{"compound": "amorphous InGaZnO4 of low density (5.24 g/cm³)", "system": "O atom (bonded to 2 Ga and 1 Zn; 2.71 Å from the defect) at an O vacancy holding two H (charge 0; as two H on metals; the missing O was bonded to 2 Ga and 1 Zn; nearest metals Ga at 1.7 Å, Ga at 1.9 Å, Zn at 3.4 Å, In at 3.9 Å and Ga at 4.1 Å)", "method": "LAK on r2SCAN geometries", "remark": "such values missed their lab check; a learned potential made the glass", "oxygen-17 quadrupolar coupling C_Q [MHz]": 4.63}